Calculated properties

We ran RPBE//rev-vdW-DF2 on the reaction CCCCC* → CCCC* + C* on Si-terminated TaSi2(10-12) (remark: not checked against measurements; the surface itself rearranges) and found that its reaction energy relative to isolated adsorbed species, without coadsorbate interactions is -0.28 eV.
We ran PBEsol on HSE06 geometries on the gallium vacancy in InGaZnO4 (space group P2/m) (Ga and Zn ordered in rows, charge -2, spin 1/2, about Cs symmetry, nucleus: O with 2 Ga at 1.91 Å and 1 Zn at 1.99 Å, 2.59 Å from the atom with the most spin, mean of 2 alike) (remark: this charge is never the stable one; a lower, rearranged state exists; the state is in doubt) and found that its ¹⁷O Fermi contact term is -2.73 MHz, its ¹⁷O anisotropic hfi parameter (A∥ − a)/2 is -8.13 MHz, its ¹⁷O quadrupolar coupling constant C_Q is 4.46 MHz and its spin density integrated over the atom's Voronoi cell is 0.048 electrons.
When Al(CH3CH(CH2)CH3)(dmap) adsorbed on Al-terminated θ-CuAl2(001) (dmap: 1-dimethylamino-2-propoxide) is calculated with rev-vdW-DF2 (remark: this method missed its lab check), the formation energy referenced to solid Al and gas-phase CH4, H2O, NH3 and H2 is 4.01 eV.
We ran r²SCAN+rVV10 on a single Au adatom on Cu(111) under 1.5% of biaxial tension and found that its shortest distance to an Cu atom at the most stable adsorption site is 2.50 angstrom, its vertical distance above the outermost atom of the clean surface, at the minimum-energy site is 1.97 angstrom, its Bader charge at the preferred adsorption site is -0.34 e, its unsigned Hirshfeld spin moment of the adatom in its ground-state adsorption site is 0.00 μB and its hcp-hollow energy minus fcc-hollow energy is 0.020 eV.
When the band of the O-H stretch of weakly hydrogen-bonded OH bonded to Si (2 modes per cell) at the reacting site before the step O-HfCl3* + H2O → O-HfCl2(OH)* + HCl (earlier: HfCl4 binds at O-H and loses Cl as HCl) on α-cristobalite SiO2(101) surface with 4.9 single silanol groups per nm² (1.6 nm² cell) is calculated with rev-vdW-DF2 (remark: such values missed their lab check in r2SCAN+rVV10), the intensity-weighted average harmonic wavenumber is 3644 1/cm.
We ran r²SCAN+rVV10 on the band of the Ge-H stretch of GeH2 bonded to two Si (the lower in wavenumber of 2 such; one mode per cell) at the reacting site before the step H* + H* → H2(g) (with both atoms from the first of two neighbouring top atoms that aren't dimerised (SiH-H and GeH-H); each site atom also has an outer H) on Si(001)-(2×1) surface covered with adsorbed hydrogen (2.4 nm² cell) (remark: not checked against measurements; this method's intensities are noisy on Si and Ge, and weak ones by twofold or more) and found that its IR intensity per cell with the field normal to the surface is 8.1 km/mol.
We ran DFT (r2SCAN) on Ru (space group Fm-3m) (in tension along [111], other stresses relaxed) and found that its volume change at 1% tensile strain is 0.6 % and its volume change at 2.5% tensile strain is 1.6 %.
We ran r²SCAN ΔSCF on r²SCAN+rVV10 geometries on a surface Ir atom (bonded to 9 Ir, and to N of the adsorbate; 0.1 Å above the adsorbate-free surface's top heavy atom) beside intact adsorbed HNMe2 on bare Ir(111) surface (coverage 0.98 per nm²) (remark: its lab check passed, but had no case like this) and found that its binding energy of the Ir 4f7/2 photoemission line (zero at the Fermi level, calibrated using one measured line) is 60.70 eV, its Ir 4f7/2 binding energy shift relative to the substrate peak is -0.11 eV, its initial-state contribution to the Ir 4f7/2 core-level shift relative to the substrate peak is -0.21 eV and its final-state term of ΔE_B(Ir 4f7/2) relative to the substrate peak is 0.10 eV.
When a substitutional nitrogen impurity at the oxygen site paired with a substitutional silicon impurity at the hafnium site in monoclinic HfO2 (charge +2, spin 1/2, on the O site with 3 Hf at a mean 2.08 Å, about C1 symmetry, nucleus: Si with 4 O at 1.71 to 1.78 Å and 1 N at 1.82 Å, part of the defect, 1.82 Å from the atom with the most spin) is calculated with DD-PBE0 on HSE06 geometries (remark: the isotropic part lacks core polarization), the isotropic HFCC of ²⁹Si is 24.7 MHz and the axial component b of the ²⁹Si hyperfine tensor (A∥ = a + 2b) is -0.77 MHz.
When the reaction Mo(N(CH3)2)4* + O* → Mo(CH3NCH2)(N(CH3)2)3* + OH* on Mo(110) precovered with 9.1 O per nm² (1.75 nm² cell) is calculated with rev-vdW-DF2, the C–H distance in the transition state, breaking bond is 1.43 angstrom, the H-O bond length in the transition state (forming bond) is 1.21 angstrom, the abs(ν_imag) at the TS, rigid slab is 1240 1/cm, the net charge on the adsorbate at the saddle point (Bader partitioning) is -0.98 e and the zero-point energy correction to the forward activation energy is -0.12 eV.
When the gas-phase ion-pair dissociation e⁻ + CrI3 → CrI2⁺ (rearranged) + I⁻ + e⁻ is calculated with r²SCAN-D4//ωB97X-D3(BJ) (remark: not checked against measurements), the thermodynamic threshold (T = 0 K) is 7.80 eV.
When ethylenediamine-promoted hydrolytic cleavage of the Si–N bond of SiF3-N(SiH3)2 (a cluster representing silicon nitride) in water (3 further explicit waters, etchant at 1 mol/L, associative path) is calculated with ωB97M-V/SMD//B3LYP-D4 (remark: this method missed its lab check; ωB97M-V's Si-N barriers are far below those from measured etch rates), the gas-phase electronic component of the free-energy barrier at 25 °C is 118.6 kJ/mol, the continuum solvation contribution to the Gibbs energy of activation at 25 °C is -71.5 kJ/mol, the zero-point correction to the Gibbs free energy barrier at 25 °C is -8.6 kJ/mol, the ΔH_therm contribution to ΔG‡(25 °C) is -4.3 kJ/mol and the activation entropy term −TΔS‡ at 25 °C is 12.7 kJ/mol.